DFT results

Q: What does PBEsol on HSE06 bands with spin–orbit coupling give for Mg3BN3 [P4/mmm]?
A: The electron mobility (directional average, 300 K) is 175.2 cm² V⁻¹ s⁻¹, the ab-plane electron mobility μ_e at room temperature is 210.8 cm² V⁻¹ s⁻¹, the c-axis electron mobility at room temperature is 103.9 cm² V⁻¹ s⁻¹, the electron mobility at room temperature averaged over directions in the strained plane is 210.8 cm² V⁻¹ s⁻¹ and the μ_n (300 K, normal to strain plane) is 103.9 cm² V⁻¹ s⁻¹.

Task: estimate the r2SCAN result for Al2Te3 [I4_1md].
Answer: wavenumber of the lowest-lying optical phonon at the Brillouin zone centre (negative if imaginary) 36.17 cm⁻¹, mean κ_lat (T = 300 K) 1.814 W/mK, lattice contribution to the thermal conductivity normal to the c axis at room temperature 1.838 W/mK, lattice thermal conductivity κ_L along c at room temperature 1.766 W/mK and mean phonon thermal conductivity κ_ph at room temperature, excluding phonon-isotope scattering 1.838 W/mK

Q: What does HSE06 give for LiO8 [C2] ((001) biaxial strain, ε = -2.4%)?
A: The theoretical E_g is 0.0 eV.

Task: estimate the TPSSh result for Mg2CdHgZn2Te6 [P2] ((001) biaxial strain, ε = -1.2%).
Answer: theoretical minimum vertical band gap 1.141 eV

Task: estimate the PET-OMat-S (machine-learned potential) result for Lu2Ni2Te [P-6m2] (remark: without LO-TO splitting).
Answer: highest Γ-point phonon frequency 265 cm⁻¹

Q: What does PBEsol give for PbTa2O6 [C2/m]?
A: The m_e* is 0.95 mₑ.

Task: estimate the r2SCAN result for InB3N4 [Cm] (-0.5% biaxial strain in the (001) plane).
Answer: theoretical minimum vertical band gap 0.870 eV

Q: What does GW (G0W0 from r2SCAN) give for TlVF6 [R-3m] (with the lattice vectors of TlTaF6)?
A: The theoretical E_g is 6.7 eV.

Task: estimate the PBEsol result for MgCuNi2C [P4/mmm].
Answer: formation energy from the elements -0.1 eV/atom

Task: estimate the SG4 result for YTaN2 [R-3m].
Answer: D(E) averaged from about 0.2 eV below to about 0.2 eV above E_F 0.328 states/eV per atom and average Fermi velocity 6.556 10⁵ m/s

Q: What does r2SCAN+D3(BJ) give for ordered Zr0.5Ti0.5Se2 [P2/m] ((100) biaxial strain, ε = +3%) (remark: doubtful: so small a gap may close between the k-points)?
A: The theoretical E_g is 0.1 eV.

Q: What does PBEsol+DMFT give for MnFe2Pt3 [P2/m] (with the lattice vectors of MnFe2Ni3)?
A: The largest paramagnetic-state d-shell local moment at long times is 1.105 μ_B, the max. d-shell μ_inst is 2.284 μ_B and the QP mass enhancement is 1.987.

Task: estimate the HSE06 result for RbH2PO3S [Cm].
Answer: formation energy from the elements -1.6 eV/atom

Q: What does r2SCAN give for TaNb2Pt3 [P4/mmm]?
A: The resistivity ρ at 300 K is 11 micro-ohm cm.

Task: estimate the MACE-MPA-0 (machine-learned potential) result for MoRu3 [P6_3/mmc] (remark: without LO-TO splitting).
Answer: highest Γ-point phonon frequency 180 cm⁻¹

Task: estimate the HISS result for VSeBr [P2_1/m] (pressure: 6 GPa).
Answer: theoretical E_g 1.1 eV

Q: What does r2SCAN give for In2GeBi2 [C2/m] (with the lattice vectors of In2SnBi2) (remark: without LO-TO splitting)?
A: The highest Γ-point phonon frequency is 113 cm⁻¹.

Task: estimate the SCAN result for CsKSeS [P3m1].
Answer: m_e* 0.44 mₑ

Task: estimate the r2SCAN result for La2Sn3SiSb2 [Fmmm].
Answer: formation energy from the elements -0.5 eV/atom

Task: estimate the PBEsol result for InGe2NbO8 [I-4m2].
Answer: orientationally averaged refractive index in the long-wavelength limit 2.235 and birefringence Δn (n_e − n_o) 0.131

Q: What does PBEsol give for Ti2TaPb [P4/mmm] (remark: without LO-TO splitting)?
A: The highest Γ-point phonon frequency is 253 cm⁻¹.

Task: estimate the PBEsol result for RbTlInNbTe4 [I222].
Answer: m_e* 0.76 mₑ

Q: What does PBEsol give for Zr4Si3Ge5 [Cm]?
A: The bulk modulus is 125 GPa.

Task: estimate the PBEsol result for InGa4As3NSb [Cm].
Answer: volume per atom 22 Å^3/atom